Calculated properties

Within DFT-PBEsol, ordered MgSe0.2Te0.8 (space group I-4m2) (biaxially strained by -3% in the (001) plane) is found to have an energy relative to the unstrained structure of 6.663 meV/atom and an average in-plane stress (σxx + σyy)/2 (tensile > 0) of -1.149 GPa.

Ga2At3 (space group I41/amd) (-0.75% biaxial strain in the (110) plane) was studied in DFT (LDA), where its energy relative to the unstrained structure equals 0.421 meV/atom and its average in-plane stress (σxx + σyy)/2 (tensile > 0) equals -0.265 GPa.

V2MoTe6 (vanadium molybdenum telluride) (space group C2/m) (-1.5% strain applied along the [010] axis) was studied in r2SCAN+D3(BJ), where its energy relative to the unstrained structure equals 2.074 meV/atom and its applied uniaxial stress (σ > 0 for tension) equals -1.667 GPa.

L12 Mn3Ge (+2.4% strain applied along the [001] axis) was studied in hybrid DFT (HSE06) (remark: doubtful), where its energy relative to the unstrained structure equals 2.492 meV/atom and its applied uniaxial stress (σ > 0 for tension) equals 1.886 GPa.

Within DFT (r2SCAN), ordered Si0.5Ge0.5 (space group P6_3mc) (biaxially strained by -0.5% in the (10-10) plane) is found to have an energy relative to the unstrained structure of 0.672 meV/atom and an average in-plane stress (σxx + σyy)/2 (tensile > 0) of -1.021 GPa.

Within PET-OMAD-S (machine-learned potential), Ag2CdGeTe2Se2 (space group C2) (biaxially strained by -0.75% in the (100) plane) is found to have an energy relative to the unstrained structure of 0.435 meV/atom and an average in-plane stress (σxx + σyy)/2 (tensile > 0) of -0.323 GPa.

Within PET-OMat-S (machine-learned potential), TiAgCu4 intermetallic (space group F-43m) (under +1.5% shear between [001] and [110]) is found to have an energy relative to the unstrained structure of 0.656 meV/atom and a shearing stress (τ) of 1.036 GPa.

Within PET-OMat-S (machine-learned potential), MgY2F8 (magnesium yttrium fluoride) (space group C2/m) (+3% strain applied along the [010] axis) is found to have an energy relative to the unstrained structure of 6.009 meV/atom and an applied uniaxial stress (σ > 0 for tension) of 4.746 GPa.

Ca3Cu2Zn2P4 (calcium copper zinc phosphide) (space group P-3m1) (-1.5% strain applied along the [0001] axis) was studied in r2SCAN+rVV10, where its energy relative to the unstrained structure equals 1.439 meV/atom and its applied uniaxial stress (σ > 0 for tension) equals -1.673 GPa.

LiAuH2 (space group R-3m) (-1% uniaxial strain along [11-20]) was studied in PBEsol+D3, where its energy relative to the unstrained structure equals 0.210 meV/atom and its applied uniaxial stress (σ > 0 for tension) equals -0.657 GPa.

SrO2 (strontium oxide) (space group Cmcm) (+0.75% strain applied along the [001] axis) was studied in TM (remark: doubtful: it relaxed to a cell whose proportions differ from the given one's by over 8%), where its energy relative to the unstrained structure equals 0.359 meV/atom and its applied uniaxial stress (σ > 0 for tension) equals 1.226 GPa.

Within r2SCAN+D3(BJ), CaGaH5 (calcium gallium hydride) (space group P2_1) (+3% biaxial strain in (001), no Poisson relaxation) is found to have an energy relative to the unstrained structure of 5.391 meV/atom and an average in-plane stress (σxx + σyy)/2 (tensile > 0) of 2.604 GPa.